First-principles data

With r2SCAN+rVV10, we obtain for YThN2 [R-3m] an elastic shear modulus of 104 GPa and a Young's modulus of 259 GPa. With r2SCAN, we obtain for YTh3C4 [R-3m] an elastic shear modulus of 58 GPa and a Young's modulus of 152 GPa. Calculations on LiCd₁₂Zn₃HTe₁₅ [No. 160] with HSEsol yield an average volume per atom of 31.7 Å^3/atom. With r2SCAN+rVV10, against HSE06's band edges, we obtain for P substituting for S (P(S)) in ordered Mg₀.₂Cd₀.₈S [No. 82] a deepest defect transition level, from the nearer of the VBM and CBM of 1.13 eV, an acceptor transition level relative to the valence band maximum of 1.13 eV, a classical capture barrier of 0.64 eV and an acceptor PL peak energy of 1.03 eV. Calculations on the (101) surface of Cs₄TaAsS₃ [No. 2] with HSE06, as a correction to r2SCAN+rVV10 (remark: a learned potential puts a cut that couldn't be used 0.07 J/m² lower) yield an ionization energy I from DFT-HSE06 of 3.27 eV and an EA (HSE06, most stable surface) of 0.58 eV. Calculations on Mo₂GaN [No. 63] with r2SCAN yield a mass density of 9.09 g/cc, an energy above the lowest-energy combination of other phases of 185 meV per atom, a crystal binding energy relative to isolated atoms of 4.92 eV atom⁻¹ and a N(E_F) of 0.45 per eV per atom. With r2SCAN, we obtain for LiCaYMg₃N₄ [No. 1] a mass density of 3.50 g/cc, an energy above the lowest-energy combination of other phases of 39 meV per atom and a crystal binding energy relative to isolated atoms of 4.28 eV atom⁻¹. Calculations on LuAgTe2 [P-421m] with HSE06 yield a theoretical E_g of 1.41 eV. Calculations on BaPd [P63/mmc] (compare: structure) with RPBE against the same structure relaxed again yield a RPBE energy above the lower-energy polymorph in the attempt's report of 40 meV per atom. Calculations on ScTa₂O₅N [No. 14] with HSE06 yield a magnetic moment per atom of 0.00 μ_B/atom. With r2SCAN, we obtain for Pt₄Cu₂ZnAl [No. 65] an elastic shear modulus of 72 GPa and a Young's modulus of 194 GPa. With r2SCAN, we obtain for Zr2MoAl3 [Cmcm] an E_f of -0.48 eV atom⁻¹. With r2SCAN+rVV10, we obtain for Ta₃MoS₈ [No. 194] an E_f of -1.15 eV atom⁻¹. Calculations on the (010) surface of NiCu₁₁Ge₃Sb [No. 11] (no spin) with r2SCAN yield a work function Φ of 4.75 eV. With r2SCAN+rVV10, at 300 K with vibrations, we obtain for CaBiO₂Cl [No. 107] a V(300 K) from r2SCAN with phonon contributions of 18.54 Å^3/atom. Calculations on the (321) surface of MgZn2Be2Te5 [C2] with r2SCAN yield a surface energy σ of 0.36 J/m². With HSEsol, we obtain for CdZn₃SeS₃ [No. 160] an average volume per atom of 21.3 Å^3/atom. With HSE06, we obtain for Ca₂RhNbO₆ [No. 14] a theoretical smallest direct band-gap energy E_g,dir of 2.74 eV, a theoretical SOC-corrected band gap of 2.68 eV, a mass density of 5.32 g/cc and an energy above the lowest-energy combination of other phases of -3 meV per atom. With r2SCAN, we obtain for the (115) surface of Mg3Pd13Si2 [P4/mmm] a surface energy σ of 1.44 J/m². With r2SCAN, we obtain for KTlAl₂As₄S₁₀ [No. 1] an average volume per atom of 25.7 Å^3/atom. With HSE06+D3, we obtain for Y4Bi2S9 [C2/m] an E_f of -1.68 eV atom⁻¹. Calculations on barium carbodiimide [No. 140] with HSEsol yield a theoretical smallest direct band-gap energy E_g,dir of 3.90 eV, a theoretical SOC-corrected band gap of 3.75 eV, a mass density of 4.67 g/cc and an energy above the lowest-energy combination of other phases of 5 meV per atom. As measured, BaCN2 (orthorhombic, Pn21a or Pnma) has a density of 3.11 g/cm³ (single crystal, X-ray density, X-ray diffraction). Calculations on Cs2In2SiSe6 [I4/mcm] with r2SCAN+rVV10 yield a mass density of 4.47 g/cc, an energy above the lowest-energy combination of other phases of 3 meV per atom and a crystal binding energy relative to isolated atoms of 3.51 eV atom⁻¹. Calculations on Co₇Ge [No. 12] with r2SCAN yield an elastic shear modulus of 86 GPa and a Young's modulus of 225 GPa. Calculations on Bi₂(TeO₃)₂IBr [No. 14] with HSE06 yield an E_f of -0.98 eV atom⁻¹. Calculations on the (101) surface of Na3TaS4 [P-421c] with r2SCAN (remark: may be polar) yield a surface energy σ of 0.51 J/m². Calculations on Y₃MgONSe₃ [No. 11] with HSE06 yield a theoretical smallest direct band-gap energy E_g,dir of 1.60 eV. With r2SCAN, we obtain for La₃Nb₂N₆ [No. 139] a theoretical E_g of 0.00 eV. With r2SCAN+U, we obtain for CuBe₄AlO₆ [No. 194] an average volume per atom of 7.8 Å^3/atom. With r2SCAN, we obtain for the (010) surface of Pd₅Tl₃ [No. 51] a surface energy σ of 0.92 J/m². Calculations on Zr₅IrTe₃ [No. 12] with r2SCAN yield a bulk modulus K of 80 GPa. Calculations on CsNaO [No. 166] (scheme: MBD-FI, parts: layers) with HSE06 without dispersion (on r2SCAN+rVV10's structures) yield a HSE06 exfoliation energy without dispersion correction of -1.4 meV Å⁻².